r2SCAN meta-GGA gives CdK3H5 (space group #140) a nearest neighbours (Cd–H) of 1.82 Å and a nearest neighbours (K–H) of 2.69 Å.